Mo substituting for Si at the coincidence interface of tetragonal MoSi2(110) with TiN(001), most stable site, one antisite atom per 1.06 nm², matched at 6:12 surface cells, rotated by 1.7°, TiN strained by 2.7% and -3.8%
functional: r2SCAN meta-GGA
remark: an idealized interface, with no sites tried inside the TiN
Voronoi cell volume of the Mo antisite atom: 14.5 Å³